Calculated properties

Calculations on crystalline IrW on top of a-Al<sub>2</sub>O<sub>3</sub> with r²SCAN with HSE06 band edges (remark: a learned potential made the glass; doubtful) yield a p-type Schottky barrier height of 3.647 eV.
With r²SCAN with HSE06 band edges, we obtain for crystalline Ir<sub>3</sub>Mo on top of a-HfO<sub>2</sub>, with 4.5 interfacial O atoms per nm² (remark: a learned potential made the glass; doubtful) a p-type Schottky barrier height of 2.547 eV.